{"formula": "Hg₂Rb", "sg": "Imma", "xc": "DFT-r2SCAN", "λ at the reflectance dip [nm]": 580, "dip reflectivity R_dip [%]": 16}
{"formula": "Nb₂PaKO₈", "sg": "P3̄m1", "xc": "DFT-r2SCAN", "electron occupation of the 4d subshell per niobium atom": 2.6, "barycentre of the filled part of the Nb 4d band referenced to the valence band edge Ev [eV]": -2.56, "electron occupation of the 2p subshell per oxygen atom": 4.7, "barycentre of the filled part of the O 2p band referenced to the valence band edge Ev [eV]": -1.58}
{"formula": "ZnAgCa₆", "sg": "I4/mmm", "xc": "DFT-r2SCAN", "mean Bader atomic volume of calcium [Å^3]": 29.1, "mean Bader atomic volume of silver [Å^3]": 47.1, "mean Bader atomic volume of zinc [Å^3]": 46.8}
{"formula": "KB₂₁H₁₈", "sg": "C2", "xc": "r2SCAN shifted to the HSE06 gap", "long-wavelength limit of the optical refractive index n∞": 1.87, "high-frequency dielectric constant": 3.48, "refractive index at a wavelength of 589 nm": 1.90, "zero-frequency electronic birefringence Δn(0)": 0.122, "birefringence at a wavelength of 589 nm": 0.135, "constringence": 33}